Calculated properties

compound	functional	result
a-Pt0.50Si0.50/Si (contact sample 3, dopant: As_Si, plane 5, site 1, NN: 4 Si)	r2SCAN (VASP, relaxed)	impurity segregation energy from the bulk -0.603 eV; change in electron Schottky barrier height -1.22 eV; dopant-induced volume change ΔV 2.75 Å^3
carbon incorporated in the film on the silicon site surrounded by 6 titanium and 2 silicon atoms (site 5) in sample 7 of silicon contacted with amorphous Ti0.50Si0.50	r2SCAN (VASP, relaxed)	impurity segregation energy from the bulk -0.238 eV; change in electron Schottky barrier height -0.112 eV; dopant-induced volume change ΔV -11.7 Å^3
sample 2 of silicon contacted by amorphous Ti0.50Si0.50 with the Si atom at site 1 of plane 2 (adjacent to 1 Ti and 4 Si) replaced by Sb	r2SCAN (VASP, relaxed)	impurity segregation energy from the bulk -0.553 eV; change in electron Schottky barrier height -0.0491 eV; dopant-induced volume change ΔV 10.5 Å^3
silicon contacted by amorphous Ti0.50Si0.50 (wide sample 3) with the Si atom at site 1 of plane 1 (first neighbours: 3 Ti, 3 Si) replaced by In	PET-MAD (a learned potential, unrelaxed)	impurity segregation energy from the bulk -0.458 eV
As-doped a-Ti0.62(Si,Ge)0.38/Si0.5Ge0.5 contact (sample 2, dopant on Ge site 2 of the film, next to 4 Ti, 1 Ge and 1 Si)	r2SCAN (VASP, relaxed)	impurity segregation energy from the bulk -1.34 eV; change in electron Schottky barrier height -0.0665 eV; dopant-induced volume change ΔV -0.588 Å^3
Ga-on-Si defect in atomic layer 3 (site 1, next to 4 Si atoms) of the Si/amorphous Ti0.50Si0.50 junction, wide sample 6	r2SCAN (VASP, relaxed)	impurity segregation energy from the bulk -0.441 eV; change in electron Schottky barrier height 0.255 eV; dopant-induced volume change ΔV 1.70 Å^3
Se_Si impurity at film site 12 in wide sample 5 of the Si/a-Ti0.50Si0.50 interface (local coordination 4 Ti + 1 Si)	PET-MAD (a learned potential, unrelaxed)	impurity segregation energy from the bulk -1.69 eV
a-Ti0.50Ge0.50/Ge (contact sample 1, dopant: B_Ge, plane 2, site 2, NN: 4 Ge)	HSE06+SOC	impurity segregation energy from the bulk -0.0176 eV; change in electron Schottky barrier height 0.206 eV
S for Si in the film (site 1, with 2 Ti and 4 Si as neighbours) at a contact of amorphous Ti0.50Si0.50 on Si, sample 6	r2SCAN (VASP, relaxed)	impurity segregation energy from the bulk -1.24 eV; change in electron Schottky barrier height -0.0776 eV; dopant-induced volume change ΔV -1.45 Å^3
phosphorus substituted for germanium on the film side of the interface between amorphous Ti0.50(Si,Ge)0.50 and the Si0.5Ge0.5 substrate (sample 6, site 8, surrounded by 6 Ti and 1 Ge)	PET-MAD (a learned potential, unrelaxed)	impurity segregation energy from the bulk -1.42 eV
Ga for Si in plane 3 (site 1, with 2 Ge and 2 Si as neighbours) at a contact of amorphous Ti0.50(Si,Ge)0.50 on Si0.5Ge0.5, sample 3	PET-MAD (a learned potential, unrelaxed)	impurity segregation energy from the bulk 0.0643 eV
sample 2 of germanium contacted by amorphous Ni0.50Ge0.50 with the Ge atom at site 4 of plane 2 (adjacent to 1 Ni and 4 Ge) replaced by In	PET-MAD (a learned potential, unrelaxed)	impurity segregation energy from the bulk -0.374 eV
a-Pt0.50Si0.50/Si (contact sample 1, dopant: B_Si, plane 4, site 2, NN: 4 Si)	PET-MAD (a learned potential, unrelaxed)	impurity segregation energy from the bulk 0.0575 eV
As for Si in plane 4 (site 1, with 4 Si as neighbours) at a contact of amorphous Ti0.50Si0.50 on Si, sample 11	r2SCAN (VASP, relaxed, k points: 6)	impurity segregation energy from the bulk -0.0674 eV; change in electron Schottky barrier height -0.348 eV; dopant-induced volume change ΔV 1.50 Å^3
Al substituting for Ge in the amorphous Ti0.50(Si,Ge)0.50 contact film on Si0.5Ge0.5 (site 10, 8 Ti neighbors, sample 17)	PET-MAD (a learned potential, unrelaxed)	impurity segregation energy from the bulk 0.936 eV
a-Ti0.33Si0.67/Si (contact sample 4, dopant: B_Si, plane 3, site 1, NN: 4 Si)	r2SCAN (VASP, relaxed)	impurity segregation energy from the bulk -0.352 eV; change in electron Schottky barrier height 0.696 eV; dopant-induced volume change ΔV -9.75 Å^3
antimony impurity in a cavity of the amorphous Ti0.50(Si,Ge)0.50 overlayer at its contact with the Si0.5Ge0.5 substrate (site 3, neighbouring 2 Ti, 3 Ge and 4 Si, sample 4)	PET-MAD (a learned potential, unrelaxed)	impurity segregation energy from the bulk 8.13 eV
a-Ti0.50(Si,Ge)0.50/Si0.5Ge0.5 (wide contact sample 7, dopant: Se on Ge, plane 3, site 5, NN: 2 Ge, 2 Si)	r2SCAN (VASP, relaxed)	impurity segregation energy from the bulk -1.59 eV; change in electron Schottky barrier height -0.304 eV; dopant-induced volume change ΔV -2.18 Å^3
a-Ti0.50(Si,Ge)0.50/Si0.5Ge0.5 (wide contact sample 3, dopant: S on Ge, plane 5, site 8, NN: 1 Ge, 3 Si)	PET-MAD (a learned potential, unrelaxed)	impurity segregation energy from the bulk -0.229 eV
silicon contacted by amorphous Ti0.50Si0.50 (wide sample 6) with the Si atom at site 5 of plane 1 (first neighbours: 1 Ti, 4 Si) replaced by Al	PET-MAD (a learned potential, unrelaxed)	impurity segregation energy from the bulk -0.466 eV
a-Co0.50Si0.50/Si (contact sample 2, dopant: Se_Si, plane 2, site 1, NN: 4 Si)	HSE06+SOC (our DFT code)	impurity segregation energy from the bulk -1.70 eV; change in electron Schottky barrier height -0.773 eV
a-Y0.33Si0.67/Si (contact sample 4, dopant: Sn_Si, plane 3, site 3, NN: 4 Si)	r2SCAN (VASP, relaxed)	impurity segregation energy from the bulk -0.0683 eV; change in electron Schottky barrier height 0.0405 eV; dopant-induced volume change ΔV 7.27 Å^3
a-Zr0.50Si0.50/Si (contact sample 3, dopant: Ga_Si, plane 3, site 1, NN: 4 Si)	HSE06 (VASP, unrelaxed)	impurity segregation energy from the bulk -0.747 eV; change in electron Schottky barrier height 0.639 eV
tin incorporated in the film on the silicon site surrounded by 6 titanium and 3 silicon atoms (site 9) in sample 1 of silicon contacted with amorphous Ti0.50Si0.50	PET-MAD (a learned potential, unrelaxed)	impurity segregation energy from the bulk 0.667 eV